formula; symmetry; case; theory; remark; E_surf [J/m^2]
monoclinic NaSn6Ge24MoTe32; Cm; (110) face; r²SCAN+rVV10; -; 0.36
triclinic SrSi7P10; P1; (001) face; r²SCAN; may be polar; 0.76
B20 cobalt monogermanide; -; (111) face; r²SCAN; -; 1.42
monoclinic AuSb16F47; Cm; (010) face; r²SCAN+rVV10; -; 0.45
cubic Ba12Ga3O4; Im-3; (100) face; r²SCAN+rVV10; -; 0.55
KMn8O16; P1; (1-10) surface; r²SCAN+U; -; 0.85
cubic Pd3Pb3Bi4; I-43d; (321) face; r²SCAN+rVV10; -; 0.64
Ir3CuAl4; Im-3m; (321) surface; r²SCAN; -; 1.86
NiPt3Zn4; I4/mmm; (110) surface, no spin; r²SCAN; -; 1.73
cubic SnSiI8; P2_13; (110) face; r²SCAN+rVV10; -; 0.13
orthorhombic NaMoO3; Pnma; (110) face; r²SCAN; -; 1.20
FeNiAl2; Fm-3m; (210) surface; r²SCAN; -; 2.23